Simulation summary

HSE06 run on free-standing single layer of 1T-ZrS2 with one S atom missing (remark: a shallow level, mostly set by the cell's size; depends on the cell's size; such values missed their lab check) finished: (+2/+1) thermodynamic transition level above the valence band edge = 1.50 eV, (+2/+1) thermodynamic transition level below the conduction band edge = 0.55 eV, (+2/+1) transition level referenced to vacuum = -5.61 eV, (+1/0) thermodynamic transition level above the valence band edge = 1.81 eV, donor ionization energy (+1/0) = 0.24 eV, (+1/0) transition level referenced to vacuum = -5.30 eV
r²SCAN run on cubic NiAl (nickel monoaluminide) (Pm-3m), magnesium diffusion by exchange with a vacancy, substituting for Ni, as a complex with a vacant Ni site finished: Bader charge of Mg in the lowest-energy configuration = 1.56 e, Mg magnetic moment in the lowest-energy configuration = 0.0 μB, relaxation volume Ω_rel of the lowest-energy state = 6.0 Å3, closest Mg-Al contact in the lowest-energy structure = 2.60 Å, closest Mg-Ni contact in the lowest-energy structure = 2.82 Å
PBE0-D3(BJ) run on gaseous GaH2(NMe2) finished: Ga-L bond length (L bound through H) = 1.546 Å, Ga-L bond length (L bound through N) = 1.810 Å, intrinsic atomic orbital charge on the central Ga = 0.57 e, Bader charge of the central Ga atom = 1.29 e
r²SCAN run on cubic In2O3 (space group Ia-3) in which Ge replaces 3.12% of the In atoms (9.5×10²⁰ cm⁻³), neutral dopants periodically arranged on sites of symmetry -3 with 6-fold oxygen coordination, undoped lattice constants from r2SCAN, SOC omitted (remark: the same calculation in HSE06 missed its lab check; another form is close in energy, and other methods may prefer it) finished: calculated ΔE_g on doping (host-like band edges) = -0.100 eV
r²SCAN+rVV10 run on Ru(0001) surface with a full monolayer of hydrogen adsorbed at fcc sites, aniline adsorbed, simulation cell cross-section 1.01 nm² finished: closest approach of the molecule's N to any surface Ru atom = 3.54 Å, net molecular charge in the adsorbed state (Bader partitioning) = 0.11 e
PBE0-D3(BJ)//ωB97X-D3(BJ) run on the gas-phase dissociative electron attachment e⁻ + Mg(NMe2)(OH) → Mg(NMe2) + OH⁻ (remark: not checked against measurements) finished: thermochemical threshold at 0 K = 2.83 eV
HSE06 on r²SCAN+rVV10 geometries run on tetragonal (P42/nmc) HfO2 with Ta on 12.5% of the cation sites and N on 6.25% of the anion sites, stress-free, one quasi-random Hf28Ta4O60N4 cell (remark: not checked against measurements; the tetragonal cell is distorted, and is tetragonal only on average) finished: highest occupied level relative to that of the polar Pca2_1 phase, aligned at the anions = -0.30 eV, conduction band minimum relative to that of the polar Pca21 phase (aligned at the anions) = -0.12 eV
r²SCAN-D4/SMD//B3LYP-D4 run on the aqueous cleavage of the Si-N bond of Si(OSiH3)2(OH)-NHSiH3 (a cluster model of silicon oxynitride) by F⁻, 3 further explicit waters, etchant at 1 mol/L, associative path (remark: this method missed its lab check; the change with temperature is unreliable; ωB97M-V's Si-N barriers are far below those from measured etch rates) finished: lg(k/s⁻¹) per bond from Eyring theory at 80 °C and c(etchant) = 1 mol/L = 3.5
B3LYP-D4/C-PCM run on transition state 2 for aqueous-phase rupture of the Ti–O bond by F⁻ in a Ti(OH)2F-OTi(OH)3 cluster representing TiO2, 3 further explicit waters, etchant at 1 mol/L, a path on which the metal first binds the new group; at this point: H transfer finished: Ti–O distance to the leaving group = 1.954 Å, abs(ν_imag) = 694 cm^-1
PBEsol on r²SCAN+rVV10 geometries run on a (100) superlattice of rutile TiO2 and HfO2, 1 and 3 cation planes in turn, stress-free, space group P2, the ideal rutile cell's axes (remark: not checked against measurements) finished: average BEC of Ti along a = 4.79 e, average Born effective charge of Ti along the b axis = 5.29 e, mean Born effective charge Z*_cc of Ti = 5.58 e, average BEC of Hf along a = 5.72 e, average Born effective charge of Hf along the b axis = 5.58 e, mean Born effective charge Z*_cc of Hf = 6.25 e
binary-encounter-Bethe (BEB) theory on Hartree-Fock orbitals with an ωB97M-V threshold run on gaseous Zn(OMe), name: methoxozinc (remark: not checked against measurements) finished: total cross section for ionization by electron impact at 70 eV = 7.40 Å², total cross section for ionization by electron impact at 100 eV = 7.40 Å², total cross section for ionization by electron impact at 200 eV = 6.29 Å², total cross section for ionization by electron impact at 500 eV = 4.05 Å², total cross section for ionization by electron impact at 1000 eV = 2.59 Å²
transition-state theory on rev-vdW-DF2//r²SCAN+rVV10 run on clean a-HfO2 surface, reaction MoO2Cl2 → MoO2Cl* + Cl* at a full inhibitor layer of butanethiol (bound by BuSH → C4H9S* + H*; 0.8 per nm²), at a gas pressure of 10 Pa, in a 1.19 nm² simulation cell (remark: not checked against measurements; an unconfirmed saddle; one patch of a glass that a learned potential made; with estimated vibrations) finished: Arrhenius activation energy of the surface reaction starting from the adsorbed state at 400 °C = 1.05 eV, log10 of the first-order rate constant for reaction of the adsorbed species, in s⁻¹, at 400 °C = 5.4, log10 k_r (reverse reaction, k_r in s⁻¹) at 400 °C = 4.5, log10 of the site-normalized forward reaction rate in s⁻¹ at 400 °C, treating the reaction as irreversible = 4.1
ωB97M-V//r²SCAN+rVV10 run on NH2/NH-terminated amorphous Si3N4 (4.3 NH2/nm², 4.3 NH/nm²), reaction [CHO2]* + MoO2Cl2 → Cl* + [CHO2]MoO2Cl at a full inhibitor layer of HCOOH (bound by HCOOH + NH2* → CHO2* + NH3; 4.3 per nm²), less one molecule per cell,, simulation cell cross-section 1.16 nm² (remark: not checked against measurements; its edge-sharing tetrahedra may be unusually reactive; one patch of a glass that a learned potential made; the separated products may be too high; the slab has a lower form) finished: E(separated products) − E(separated reactants) = 0.56 eV
rev-vdW-DF2 run on F adatom at the Se surface of suspended single-layer Janus 2H-MoSSe (remark: such values missed their lab check) finished: (+1/0) thermodynamic transition level above the valence band edge = -0.04 eV, donor ionization energy (+1/0) = 1.65 eV, (+1/0) transition level referenced to vacuum = -5.90 eV, acceptor ionization energy (0/−1) = 0.49 eV, (0/−1) thermodynamic transition level below the conduction band edge = 1.12 eV, (0/-1) transition level referenced to vacuum = -5.37 eV
r²SCAN run on amorphous mixed oxide of indium, gallium and zinc in the atomic proportions 1:3:2, Ga atom (bonded to 4 O; 3.56 Å from the defect) (the higher in shift of 2 such) at an O vacancy holding one H (charge -1; as H on metal; the missing O was bonded to 3 Ga; nearest metals Ga at 1.6 Å, Ga at 1.8 Å, Ga at 2.1 Å, Ga at 3.4 Å and Ga at 3.6 Å) (remark: not checked against measurements; a learned potential made the glass; metals trap two of the electrons, and in HSE06 such forms are almost never as stable as charge +1; without the cell's charged background, about 0.2 eV higher per unit of positive charge; with the core hole its sign may differ) finished: Ga 1s BE shift (initial state only) vs. mean Ga BE of the defect-free film = -0.44 eV, initial-state contribution to the Ga 1s binding energy shift, referenced to the same atom with no defect present = -0.07 eV
LAK + Boltzmann transport with a constant mean free path run on hexagonal Ge3LaTi (P63/mmc), r2SCAN lattice parameters and atomic positions (remark: the same calculation in r2SCAN missed its lab check; a component's sign depends on the scattering that is assumed) finished: ordinary R_H (B ∥ a, B → 0, 295 K) = -3.38 ×10⁻¹⁰ m³/C, low-field ordinary Hall coefficient R_H at 295 K for B ∥ c = -8.31 ×10⁻¹⁰ m³/C, direction-averaged ordinary low-field Hall coefficient R_H at 295 K (negative for electrons) = -5.02 ×10⁻¹⁰ m³/C
optB88-vdW//rev-vdW-DF2 run on SiCl2CH3 dissociation into CH3 and SiCl2 on the Ni-terminated (100) surface of δ-Ni2Si (lattice axes b < a < c) (remark: not checked against measurements) finished: ΔE_rxn (species adsorbed separately) = 0.53 eV
transition-state theory on r²SCAN+rVV10 run on bare W(110) slab, tetrakis(dimethylamido)hafnium adsorbed on a full inhibitor layer of butyl(dimethylamino)dimethylsilane (bound by SiMe2(nBu)(NMe2) → SiC8H20N* + ½ H2; 2.0 per nm²), less one molecule per cell,, simulation cell cross-section 1.48 nm² (remark: not checked against measurements; with estimated vibrations) finished: Arrhenius E_des for intact molecular desorption at 250 °C = 0.75 eV, lg(A/s⁻¹) for desorption of the undissociated molecule, T = 250 °C = 19.1, lg(k_des/s⁻¹), molecular desorption, T = 150 °C = 10.1, lg(k_des/s⁻¹), molecular desorption, T = 250 °C = 11.8, lg(k_des/s⁻¹), molecular desorption, T = 350 °C = 13.0
PBEsol ΔSCF on r²SCAN+rVV10 geometries run on OH/H-terminated Si(100)-(2×1) (one of each per dimer, all OH on the same side of the dimer row), O atom (in OH; bonded to H, and to Si of the surface; accepting an H bond from O) of reacted H2O2 (split into 2 × OH (on Si)), adsorption density 0.85 nm⁻² (remark: other products may be lower) finished: O 1s BE (vs. E_vac of the adsorbate-free surface, one-point calibration to experiment) = 537.24 eV
RPBE run on cubic RuSi (ruthenium monosilicide) (Pm-3m), aluminum at the ruthenium position (remark: not checked against measurements) finished: formation energy relative to the most stable Al site in the extreme Ru-rich limit, where a native defect has zero formation energy = 3.28 eV, formation energy relative to the most stable Al site in the extreme Si-rich limit, where a native defect has zero formation energy = 0.79 eV, formation energy relative to the most stable Al site, at the midpoint of the chemical potential range = 2.03 eV
PBEsol on r²SCAN geometries run on GaP (F-43m), coherent twin boundary on (111), a rotation twin, under 3% compressive strain along the plane's normal, counting the work against that constant stress finished: electron potential energy discontinuity at the fault, positive if higher on the cation-face side = -0.008 eV
LAK on r²SCAN geometries run on low-density amorphous InGaZnO4 (5.24 g/cm³), O atom (neighbours Ga at 1.82 Å (which has 4 O), Zn at 1.90 Å (4 O), In at 2.15 Å (5 O); 2.56 Å from the defect) at interstitial H (charge 0; as H on metal; nearest metals Zn at 1.8 Å, In at 2.7 Å, In at 3.0 Å, Zn at 3.4 Å and Zn at 3.5 Å) (remark: a learned potential made the glass; this form is never the stable one in HSE06) finished: oxygen-17 isotropic hyperfine coupling (HFC) = -42.1 MHz, ¹⁷O hyperfine principal value (smallest in magnitude) = -26.0 MHz, ¹⁷O hyperfine principal value (intermediate in magnitude) = -26.1 MHz, principal value of A(¹⁷O) with the largest magnitude = -74.3 MHz
ωB97X-D3(BJ) run on gaseous ZrHCl3⁻, doublet, anion of: trichlorohydridozirconium finished: minimum Cl atomic spin population (Hirshfeld) = 0.03, highest chlorine atomic spin population (Hirshfeld) = 0.05
r²SCAN ΔSCF on r²SCAN+rVV10 geometries run on α-cristobalite SiO2(101) slab with single (Q3) silanols at a coverage of 4.9 nm⁻², O atom (in Cl2HHfO2; bonded to H, O and Hf) of the adsorbed product of the step O-HfCl3* + H2O2 → O-HfCl2(OOH)* + HCl (earlier: HfCl4 binds at O-H and loses Cl as HCl), adsorption density 0.61 nm⁻² (remark: its lab check passed, but had no case like this; the product may have lower forms; less sure, as electrons probably drifted into a level that the hole pulls down) finished: O 1s BE (vs. E_vac of the adsorbate-free surface, one-point calibration to experiment) = 540.91 eV, O 1s CLS relative to the substrate component = 2.94 eV, final-state (screening) contribution to the O 1s binding energy shift from the substrate line = -0.03 eV
HISS run on an O vacancy holding one H in amorphous In-Ga-Zn oxide (In:Ga:Zn = 3:1:1), mean over sites (remark: a learned potential made the glass; not checked against measurements) finished: ΔE per H for filling the vacancy from H2(g), q = 0 (empty) → +1 (filled), E_F = E_CBM (negative = favorable) = -0.55 eV, ΔE per H for filling the vacancy from H2(g), q = +2 (empty) → +1 (filled), E_F = E_CBM (negative = favorable) = -0.55 eV
rev-vdW-DF2 run on cyclo[CH(CH2CH3)CH2CH2CH2CH2CH2]* → cyclo[C(CH2CH3)CH2CH2CH2CH2CH2]* + H* on Mo(111) (remark: not checked against measurements) finished: ΔE_rxn (species adsorbed separately) = 0.00 eV
rev-vdW-DF2//r²SCAN+rVV10 run on AlEt3 adsorbed on bare InP(110), non-dissociative adsorption, θ = 0.68 nm⁻² (remark: the same calculation in r2SCAN+rVV10 missed its lab check; counts from the monomer, though the vapour can be largely dimers) finished: adsorption energy E_ads (negative = exothermic) = -1.49 eV
PBEsol run on C54 TiSi2 96° (1 1 -3)/(-1 2 0) asymmetric GB, axes labelled so that a < b < c (remark: not checked against measurements; a lower structure may exist) finished: grain-boundary energy γ_GB = 1.59 J m-2
scalar-relativistic ωB97M-V run on an isolated pair of neutral O and Nb atoms, lowest electronic state found, head-on collision, by centre-of-mass energy (remark: not checked against measurements) finished: distance of closest approach r_0 at E = 1 eV = 1.269 Å, distance of closest approach r_0 at E = 3 eV = 1.237 Å, distance of closest approach r_0 at E = 10 eV = 1.154 Å, distance of closest approach r_0 at E = 30 eV = 1.019 Å, distance of closest approach r_0 at E = 100 eV = 0.829 Å, distance of closest approach r_0 at E = 300 eV = 0.644 Å
PBE0-D3(BJ) run on gaseous ReF4 finished: dipole moment μ = 0.01 D, HOMO energy level = -8.57 eV, calculated ΔE_HOMO-LUMO = 3.92 eV, ZPE = 22.6 kJ/mol, absolute entropy at 298 K (standard state) = 336 J/(mol K), harmonic wavenumber of the strongest infrared band = 694 cm^-1
scalar-relativistic LDA run on free pair of neutral beryllium and zinc atoms, lowest electronic state found, relative to the separated-atom limit (remark: not checked against measurements) finished: pair interaction energy at an interatomic distance of 0.35 Å = 680.2 eV, pair interaction energy at an interatomic distance of 0.4 Å = 489.9 eV, pair interaction energy at an interatomic distance of 0.45 Å = 362.3 eV, pair interaction energy at an interatomic distance of 0.5 Å = 270.9 eV, pair interaction energy at an interatomic distance of 0.6 Å = 153.3 eV, pair interaction energy at an interatomic distance of 0.7 Å = 89.06 eV
r²SCAN-D4//ωB97X-D3(BJ) run on the gas-phase dissociative electron attachment e⁻ + CoH(CO)3 → Co(CO)3 + H⁻ (remark: not checked against measurements; the double hybrid and the other functionals disagree) finished: thermochemical threshold at 0 K = 1.69 eV